a-SiO$_{2}$ with a surface OH coverage of 4.1 per nm², reaction O-H* + SiH(NMe2)3 → O-Si(NMe2)3* + H2 (SiH(NMe2)3 = tris(dimethylamino)silane), slab cell with a surface area of 1.45 nm²; HSE06-D3(BJ)//r2SCAN+rVV10 (remark: not checked against measurements; one patch of a glass that a learned potential made; the slab has a lower form); reaction energy to the adsorbed products, relative to the separated reactants: -1.87 eV; reaction energy to the fully separated products, referenced to the separated reactants: -1.77 eV; energy of the separated products relative to the separated reactants, with surface annealing: -1.87 eV; product desorption energy: 0.11 eV